Simulation summary

Compound; Theory; E_form [eV per atom]
half-Heusler TiRhSb; r2SCAN; -0.94